First-principles data

Bi2Sn3S8 (C2/m) by r2SCAN+rVV10 -> electron effective mass m* 0.71 m_e
(C2H10N2)(C4H2O4) (P-1) by r2SCAN+rVV10 -> electron effective mass m* 4.00 m_e
UPb2KBr8 (P2/m) by r2SCAN+U -> electron effective mass m* 0.78 m_e
ordered TiRhSb0.5As0.5 (Pm) by DFT (r2SCAN) -> electron effective mass m* 0.74 m_e
BiTlCs2O4 (I-4) by DFT (r2SCAN) -> electron effective mass m* 1.10 m_e
Al2Te2O7 (C2/c) by DFT (r2SCAN) -> electron effective mass m* 1.30 m_e
Cu(CO)(HSO4) (P2_1/c) by r2SCAN+rVV10 -> electron effective mass m* 4.30 m_e
InLaBaS4 (P2_1/m) by r2SCAN+rVV10 -> electron effective mass m* 0.60 m_e
FeK2S2F (P-3m1) by DFT (r2SCAN) -> electron effective mass m* 4.30 m_e
ZrAu2RbCsTe4 (P2) by r2SCAN+rVV10 -> electron effective mass m* 0.61 m_e
PbLi10Si2O10 (C2/m) by DFT (r2SCAN) -> electron effective mass m* 1.40 m_e
VCoRbSe3 (P2_1/m) by DFT (r2SCAN) -> electron effective mass m* 15.00 m_e
IrMnPbO6 (P-31c) by r2SCAN+U -> electron effective mass m* 18.00 m_e
WRb2Br5Cl (Fmm2) by r2SCAN+U+rVV10 -> electron effective mass m* 1.50 m_e
NaBaFeH6 (F-43m) by DFT (r2SCAN) -> electron effective mass m* 2.30 m_e
Ga6CaSe10 (C2) by r2SCAN+rVV10 -> electron effective mass m* 0.22 m_e